ferroelectric orthorhombic HfO2, H in an interstitial position neighboring Ta at the Hf position (H_i–Ta_Hf), charge -3, spin 1/2, about C1 symmetry, nucleus: Hf with 7 O at 2.04 to 2.27 Å, 3.47 Å from the atom with the most spin
functional: PBEsol on HSE06 geometries
remark: hardly checked against measurements for such a metal; the electron may be partly the host's own; the isotropic part lacks core polarization
isotropic component of the ¹⁷⁷Hf hyperfine tensor: 20.0 MHz
¹⁷⁷Hf anisotropic hyperfine parameter b (A∥ = a + 2b): 0.30 MHz